{"formula": "Cu₂ScAlO₄", "sg": "R3̄m", "case": "superlattice, 1/1 stacking", "xc": "GGA-PBEsol", "static dielectric constant": 11}
{"formula": "ordered BaSi₀.₂₅Ge₀.₇₅O₃", "sg": "P1", "xc": "r²SCAN", "static dielectric constant": 11}
{"formula": "BeMg3Te3S", "sg": "Cm", "xc": "r²SCAN", "static dielectric constant": 8}
{"formula": "Rh4SbAs3Se4", "sg": "R3", "xc": "GGA-PBEsol", "remark": "doubtful", "static dielectric constant": 27}
{"formula": "monoclinic HfO₂", "sg": "P2₁/c", "case": "under +2.25% shear between [001] and [010]", "xc": "GGA-PBEsol", "static dielectric constant": 18, "experimental value": "unstrained HfO2 (monoclinic, P21/c): static permittivity = 18 (298 K, approximate)"}
{"formula": "ordered Ba₂AsBr₀.₅I₀.₅", "sg": "R3̄m", "xc": "r²SCAN", "static dielectric constant": 13}
{"formula": "Fr₂K₂OBrCl", "sg": "I4mm", "xc": "GGA-PBEsol", "remark": "doubtful", "static dielectric constant": 9}
{"formula": "AgAlCl₃Br", "sg": "P1", "xc": "r²SCAN", "static dielectric constant": 5}
{"formula": "Sr₂HfPtO₆", "sg": "C2/m", "case": "biaxially strained by +3% in the (001) plane, cell otherwise fixed", "xc": "r²SCAN", "static dielectric constant": 26}
{"formula": "Li2SiSe3", "sg": "Cc", "xc": "GGA-PBEsol", "static dielectric constant": 8}
{"formula": "LaCoPoO₆", "sg": "P312", "case": "biaxially strained by +4.5% in the (0001) plane, cell otherwise fixed", "xc": "GGA-PBEsol", "remark": "doubtful", "static dielectric constant": 27}
{"formula": "NaIn₂I₃", "sg": "Immm", "case": "-3% equibiaxial strain in (010)", "xc": "GGA-PBEsol", "static dielectric constant": 17}
{"formula": "Rb2CaThO4", "sg": "P2/m", "case": "+1.2% biaxial strain in the (010) plane", "xc": "GGA-PBEsol", "static dielectric constant": 15}
{"formula": "ordered Zn₂AsI₀.₅Br₀.₅", "sg": "I4̄", "xc": "r²SCAN", "static dielectric constant": 16}
{"formula": "In2Al3PAs4", "sg": "I-4m2", "case": "+3.6% shear strain between [001] and [100]", "xc": "r²SCAN", "static dielectric constant": 12}
{"formula": "h-YInO₃", "xc": "r²SCAN", "static dielectric constant": 13, "experimental value": "static permittivity = 10 (hexagonal, 298 K, impedance analysis)"}